Calculated properties

Crystal; Symmetry; Case; Method; Remark; Result
a-SiO2 with an OH site density of 4.1 sites/nm²; -; "reaction O-H* + HfCl4 → O-HfCl3* + HCl at a full inhibitor layer of trimethoxy(propyl)silane (bound by Si(nPr)(OMe)3 + H* → SiC5H13O2* + CH4O; 2.8 per nm²), surface cell area 1.45 nm²"; optB88-vdW//r²SCAN+rVV10; "not checked against measurements; one patch of a glass that a learned potential made; the slab has a lower form"; reaction energy with the products still adsorbed, referenced to the separated reactants -0.05 eV
decomposition of surface-bound Rh(CH2CHCH2)3 to surface-bound Rh(CH2CHCH2)2(CH2CHCH) and H on Rh(111) with 5.1 coadsorbed O atoms per nm²; -; supercell area of 1.57 nm²; harmonic transition-state theory on optB88-vdW//rev-vdW-DF2; "the same calculation in rev-vdW-DF2 missed its lab check on clean surfaces' barriers; any barrier to entering the layer is left out; may be too fast, as any rise to the separated fragments isn't counted"; decadic logarithm of the reactive sticking coefficient at 300 °C in the absence of blocking by the layer -0.1
the gas-phase reaction SiCl3(NC4H8) → SiCl3 + NC4H8; -; NC4H8: pyrrolidino; ωB97M-V//PBE0-D3(BJ); not checked against measurements; "reaction enthalpy for bond cleavage at 298 K 407.8 kJ/mol; Gibbs free energy of reaction at 298 K and 1 bar 354 kJ/mol; Gibbs free energy of reaction at 500 K and 1 bar 315 kJ/mol; Gibbs free energy of reaction at 700 K and 1 bar 275 kJ/mol"
structurally distorted (100)-oriented cubic TaN with a bare surface; -; Al atom (bonded to 3 C, and to N of the surface) of intact adsorbed AlMe3, θ = 0.65 nm⁻²; r²SCAN on r²SCAN+rVV10 geometries; "the thin slab distorts; the surface is metastable, as it has a lower form"; "Bader atomic charge q(Al) in the electronic ground state 2.32 e; atoms-in-molecules (AIM) charge on Al with the core vacancy present and its charge counted 2.38 e; gain in QTAIM electron population of the adsorbate due to the core hole (exaggerates the charge transfer) 0.50"
dissociative electron attachment to gas-phase SiHFI yielding SiHI⁻ + F; -; -; CCSD(T)//ωB97X-D3(BJ); not checked against measurements; reaction threshold energy from thermochemistry at 0 K 3.54 eV
reaction Ru(CH2CHCHCH2)(PhEt)(g) + H2(g) → Ru(s) + PhEt(g) + 2 C2H4(g); -; PhEt: ethylbenzene; ωB97M(2) with measured sublimation enthalpies; the same calculation in ωB97M-V missed its lab check; change in enthalpy on reaction, ΔH, at 298 K -0.26 eV
Hf1 O2; Pca2_1, orthorhombic; H_i–H_i pair, charge +1, spin 1/2, about C1 symmetry, nucleus: Hf with 7 O at 2.05 to 2.22 Å, 4.63 Å from the atom with the most spin; HSE06; "hardly checked against measurements for such a metal; this charge is never the stable one; the electron may be partly the host's own; the orbital term is left out, and may be large; the isotropic part lacks core polarization"; "A_iso(¹⁷⁷Hf) 34.9 MHz; axial hyperfine constant b of hafnium-177 with A∥ = a + 2b 0.94 MHz"
polar o-ZrO2 with 3.12% of the cations replaced by Mg and 1.56% of the O sites left vacant as compensation; -; (001) epitaxial film, biaxial strain of -1%, alloy modelled by one Zr31MgO63 SQS, spatially uniform switching where the spacer layers turn polar and the polar layers turn into spacers; HSE06 on r²SCAN+rVV10 geometries; not checked against measurements; transition-state energy for polarization switching, relative to the initial polar state 41.1 meV per formula unit
amorphous Si4O5N2; -; reaction Si-N + HF → Si-F + H-N of one molecule with one Si-N bond, at one 1.73 Å bond picked as typical, with the attacked Si bonded to 2 O and 2 N, and the leaving N to 3 Si at angles of 131° and 131° to the bond; r²SCAN on r²SCAN+rVV10 geometries; "not checked against measurements; a learned potential made the glass"; pre-reactive complex energy relative to the separated reactants (free molecule and empty glass) -0.37 eV
indium zinc oxide (amorphous, 1 In per 5 Zn); -; "Zn atom (bonded to 4 O; 2.39 Å from the defect) at interstitial H (charge -1; as a hydroxyl; nearest metals Zn at 2.3 Å, Zn at 2.4 Å, Zn at 2.4 Å, Zn at 2.5 Å and In at 2.8 Å)"; HSE06 on r²SCAN geometries; "such values missed their lab check; a learned potential made the glass; it may ionize in a larger cell; metals trap two of the electrons, and in HSE06 such forms are almost never as stable as charge +1"; C_Q(⁶⁷Zn) 22.6 MHz
wurtzite GaN; -; Sc_Ga–Vac_N pair, M_tot = 0 μ_B at q = +1, M_tot = 1 μ_B at q = 0; DD-r²SCAN; "from an extrapolated curve; such barriers missed their lab check, and real ones can be far lower"; ΔE_b for electron capture, q = +1 (classical, from potential energy curves along the configuration coordinate) 0.01 eV
gaseous MeCN; -; name: acetonitrile; ωB97X-D3(BJ); -; "zero-point energy E_ZP 1.245 eV; lowest harmonic frequency 389 cm-1; highest harmonic vibrational frequency 3170 cm-1"
clean Al(111) surface; -; recoil ejection of Al from the surface, kick 50° from the outward normal at a random open azimuth to the Al atom, which has 9 Al-Al bonds to the surface and is outermost, 0.83 nm² cell at 0 K, one trajectory after a recoil of 6.658 eV; r²SCAN molecular dynamics; -; "force pulling the Al atom back toward the surface at 12.02 fs -0.04 eV/Å; force pulling the Al atom back toward the surface at 24.18 fs -1.28 eV/Å; force pulling the Al atom back toward the surface at 34.03 fs 0.12 eV/Å; force pulling the Al atom back toward the surface at 44.16 fs 0.95 eV/Å; force pulling the Al atom back toward the surface at 54.9 fs 1.16 eV/Å; force pulling the Al atom back toward the surface at 68.57 fs 1.15 eV/Å"
Cl substituting for Al at the (101)[010] symmetric tilt grain boundary in θ-CuAl2; -; one solute atom per 0.92 nm²; PBEsol; "not checked against measurements; a lower structure of the clean boundary exists"; Rice-Wang strengthening energy per solute atom (positive = strengthening, negative = embrittling), solute in its most stable site on either fracture surface -1.62 eV
180° (110) wall between ferroelectric domains of Pca21 orthorhombic Zr0.75Hf0.25O2; -; with the tetragonal pattern kept and the polar layers in register, cations ordered with one Hf in each 12-atom cell; r²SCAN+rVV10; not checked against measurements; "computed bandgap (of a single domain, on the supercell's k-mesh) 4.48 eV; computed bandgap (with the walls, on the supercell's k-mesh) 4.39 eV; valence band edge relative to the single-domain value 0.08 eV; ΔE_c relative to a single domain -0.01 eV"
the gas-phase addition MoO2Cl2 + NH3 → Mo(NH2O)(OH)Cl2; -; -; ωB97X-D3(BJ); spin-contaminated; "TS entropy at 298 K and 1 bar relative to separated reactants (singlet pathway, step 1 of 2) -137.3 J/(mol K); zero-point vibrational energy (ZPVE) of the transition state relative to the separated reactants for singlet step 1 of 2 9.1 kJ/mol"
non-crystalline In–Ga–Zn oxide with [In]:[Ga]:[Zn] = 1:2:1; -; "O atom (bonded to 3 In and 1 Zn; 3.91 Å from the defect) at interstitial H (charge -1; as H on metal; nearest metals In at 1.8 Å, Ga at 2.2 Å, Ga at 2.7 Å, Zn at 3.1 Å and In at 3.1 Å)"; LAK on r²SCAN geometries; "such values missed their lab check; a learned potential made the glass; usually not the lowest form at this charge"; C_Q (e²qQ/h) of ¹⁷O 2.10 MHz
Nb; Im-3m, cubic; N bound to a monovacancy, N coordinated by 6 Nb, vacancy formation energy included, N referenced to gas-phase N2; PBEsol on rescaled r²SCAN geometries; not checked against measurements; "solution energy without ZPE correction -0.16 eV; zero-point-corrected dissolution energy (zero-point term from r²SCAN) -0.14 eV"
Ti; P63/mmc; close-packed steps (A and B in turn) on the (0001) surface, unreconstructed, one layer high, from the vicinal (01-16) surface with terraces 7.5 Å wide, mean of two alternating steps, mean over the Ti atoms with 9 neighbours within 3.41 Å; PBEsol; -; "outward displacement from the bulk position normal to the vicinal surface -0.02 Å; average bond length change relative to bulk -0.2 %; mean energy of the filled d states (E_F set to zero) -1.08 eV"
gaseous AlBr3(NHMe2); -; name: tribromo(dimethylamine)aluminium; ωB97X-D3(BJ); -; zero-point energy E_ZP 2.745 eV
the reaction MoO(CH3)Cl2* → Mo(CH3)Cl2* + O* on Mo(110); -; -; optB88-vdW//rev-vdW-DF2; "this method puts whole depositions too far uphill; a bond is so stretched that an adsorbate may be little more than its pieces"; reaction energy with each species adsorbed separately -0.33 eV
non-crystalline In–Ga–Zn oxide with [In]:[Ga]:[Zn] = 10:1:1; -; Zn atom (bonded to 4 O at 1.91 to 2.04 Å), quenched structure 4, no defects; r2SCAN; "such values missed their lab check; a learned potential made the glass; the sign means little, as η is near 1"; "C_Q(⁶⁷Zn) -16.7 MHz; quadrupolar asymmetry 0.99"
dangling bond on a Ge atom bound to three Si atoms in the vicinity of the unstrained Si0.75Ge0.25(001)–SiO2 interface; -; 0.5 Å into the Si0.75Ge0.25 from interface 2, total charge +1, reaction: Ge-H + H on an anion → bare Ge + H2; HISS + transition-state theory with a kT/h prefactor; "one path at one site in one model; the same calculation in HSE06 missed its lab check"; "log10 of the ZPE-corrected forward rate constant in s⁻¹ at 125 °C 8.1; log10 of the ZPE-corrected forward rate constant in s⁻¹ at 400 °C 10.3; decadic logarithm of the ZPVE-corrected rate constant of the reverse reaction in s⁻¹ at 125 °C 10.4; decadic logarithm of the ZPVE-corrected rate constant of the reverse reaction in s⁻¹ at 400 °C 11.6"
wz-AlN:Sr,Si with 4.17% Sr and 4.17% Si as percentages of all cation sites; -; fully relaxed, single Al44Sr2Si2N48 SQS; r²SCAN+rVV10; -; "N effective coordination number 3.8; mean interatomic distance from N to its bonded neighbors 1.888 Å"
gas-phase dissociative ionization e⁻ + Al(SiMe3)Cl → AlCl + SiMe3⁺ + 2 e⁻; -; -; CCSD(T)//ωB97X-D3(BJ); not checked against measurements; reaction threshold energy from thermochemistry at 0 K 7.31 eV
B3 Cr5; I4/mcm, tetragonal; DFT-r2SCAN optimised crystal structure; r²SCAN + Boltzmann transport with a constant mean free path; not checked against measurements; "three-axis average of the transverse orbital MR at a field-mean free path product of 100 T nm 4.3 %; three-axis average of the transverse orbital MR at a field-mean free path product of 1000 T nm 67 %; orbital Δρ/ρ (B ∥ I, three-axis average, Bℓ = 100 T nm) 2.3 %; orbital Δρ/ρ (B ∥ I, three-axis average, Bℓ = 1000 T nm) 28 %"
isolated neutral H–N atom pair; -; Φ = V/V_C, with V_C the bare-nucleus Coulomb repulsion, lowest electronic state found; scalar-relativistic r²SCAN; not checked against measurements; "screening function at an interatomic distance of 0.05 Å 0.764; screening function at an interatomic distance of 0.07 Å 0.695; screening function at an interatomic distance of 0.1 Å 0.611; screening function at an interatomic distance of 0.125 Å 0.555; screening function at an interatomic distance of 0.15 Å 0.506; screening function at an interatomic distance of 0.2 Å 0.422"
H loss from SiHOC(CH3)(CHC(CH3)(O))* to give SiOC(CH3)(CHC(CH3)(O))* + H* on RhSi(011) (MnP-type, Si-terminated, axis convention b < a < c); -; -; optB88-vdW//rev-vdW-DF2; the same calculation in rev-vdW-DF2 missed its lab check; E_a from the adsorbed reactant 0.87 eV
antipolar orthorhombic (Pbca) Hf0.5Zr0.5O2 doped with 6.25 cat.% Al, charge-compensated by oxygen vacancies on 1.56% of the O sites; -; in-plane lattice fixed to the polar phase's (111) plane at -3% biaxial strain, most stable orientation of this phase, one Hf15Zr15Al2O63 special quasirandom structure; r²SCAN+rVV10; -; "cell volume normalized per cation site 32.01 Å^3; average in-plane normal stress, (σ_1 + σ_2)/2, tension positive -11.4 GPa"
one O2 molecule on free-standing pristine graphene; -; -; rev-vdW-DF2 on r²SCAN+rVV10 geometries; "r2SCAN+rVV10 missed its lab check on the few such cases measured; bonds of the sheet break open; one such state, which may not be the lowest"; energy relative to the free gas (dissociated and chemisorbed) 0.23 eV
amorphous SiOCN with 11% H (modelled as Si40O40N18C10H14); -; one Kr atom, at one cell's bottleneck, in a ring of 8 Si, 1 C, 2 N and 5 O atoms, centred 2.12 Å from the nearest atom of the undisturbed glass, closest contact Kr to H 2.40 Å; r²SCAN+rVV10; "not checked against measurements; the glass is a bond-switching model"; "activation energy for permeation, from the gas phase to the top of the easiest path through the glass 0.83 eV; diffusion energy barrier ΔE_diff (top of the easiest pathway through the glass, with the lowest-energy site as zero) 1.11 eV; permeation-barrier zero-point correction ΔE_ZPE 0.02 eV"
first intermediate in the aqueous oxidation of the Ge-Si bond of Ge(OH)3-SiH3 (a cluster model of SiGe) by HO2⁻; -; "3 further explicit waters, etchant at 1 mol/L, multistep oxidation; at this point: with the bond whole"; ωB97M-V/SMD//B3LYP-D4; -; "Ge(central)–Si(leaving) Wiberg index 0.82; IAO charge on the central Ge atom 1.22 e; IAO charge on the leaving Si 0.59 e"